DFT results

* low-density a-InGaZnO₄ (ρ = 5.24 g/cm³), In atom (neighbours O at 2.08, 2.09, 2.21 and 2.31 Å; H at 1.80 Å; nearest metal Zn at 3.15 Å; 1.8 Å from the defect) at an O vacancy holding one H (charge +1; as H on metal; the missing O was bonded to 2 In and 2 Zn; nearest metals In at 2.2 Å, Zn at 2.3 Å, Zn at 3.2 Å, In at 3.3 Å and Ga at 3.5 Å): r²SCAN (remark: not checked against measurements; a learned potential made the glass; includes a lasting rearrangement of the glass; without the cell's charged background, about 0.2 eV higher per unit of positive charge; with the core hole its sign may differ) initial-state In 1s core-level binding energy shift relative to the In average in the defect-free film 0.12 eV, In 1s BE shift (initial state only, same atom, defective minus pristine) 0.01 eV